DFT results

[r2SCAN on HSE06 geometries] monoclinic hafnia, substitutional calcium impurity at the hafnium site, charge -1, spin 1/2, about C1 symmetry, nucleus: O with 2 Hf at 2.09 to 2.20 Å and 1 Ca at 2.28 Å, with the most spin (remark: this charge is never the stable one; in a test radical the isotropic part was over 25% off the all-electron value): Fermi contact hyperfine coupling a_iso of ¹⁷O = -83.2 MHz, ¹⁷O anisotropic HFCC A_aniso (A∥ = A_iso + 2A_aniso) = -109 MHz
[DD-PBE0 on HSE06 geometries] corundum (aluminum oxide), interstitial tantalum atom, charge -1, spin 1, about C1 symmetry, nucleus: O with 4 Al at 1.78 to 1.90 Å, part of the defect, 2.94 Å from the atom with the most spin (remark: this charge is never the stable one; the ground state is unsure): Fermi contact hyperfine coupling a_iso of ¹⁷O = -11.5 MHz, ¹⁷O anisotropic HFCC A_aniso (A∥ = A_iso + 2A_aniso) = -2.73 MHz, ¹⁷O quadrupolar coupling constant C_Q = -2.12 MHz, ∫(ρ↑ − ρ↓) dV over the atom's Voronoi cell = 0.047 electrons
[r2SCAN on HSE06 geometries] ordered Hf0.5Zr0.5O2 (space group Pc), complex formed by a substitutional fluorine impurity at the oxygen site and a substitutional scandium impurity at the hafnium site, polar orthorhombic phase, Hf and Zr in alternate (001) planes, charge +1, spin 1/2, on the O site with 2 Hf and 1 Zr at a mean 2.11 Å, about C1 symmetry, nucleus: O with 2 Zr at 2.06 to 2.15 Å and 1 Hf at 2.13 Å, 2.68 Å from the atom with the most spin (remark: a lower, rearranged state exists; in a test radical the isotropic part was over 25% off the all-electron value): Fermi contact hyperfine coupling a_iso of ¹⁷O = -8.20 MHz, ¹⁷O anisotropic HFCC A_aniso (A∥ = A_iso + 2A_aniso) = -9.22 MHz
[HSE06] baddeleyite (zirconium dioxide), complex formed by a substitutional lanthanum impurity at the zirconium site and a vacant oxygen site, charge -2, spin 1/2, on the O site with 3 Zr at a mean 2.09 Å, about C1 symmetry, nucleus: O with 3 Zr at 2.06 to 2.14 Å, 3.72 Å from the atom with the most spin: Fermi contact hyperfine coupling a_iso of ¹⁷O = -15.0 MHz, ¹⁷O anisotropic HFCC A_aniso (A∥ = A_iso + 2A_aniso) = -2.79 MHz, ¹⁷O quadrupolar coupling constant C_Q = 0.88 MHz, EFG asymmetry (V_xx − V_yy)/V_zz = 0.47, ∫(ρ↑ − ρ↓) dV over the atom's Voronoi cell = 0.045 electrons, s-orbital spin population in the atom's PAW sphere = 0.002 electrons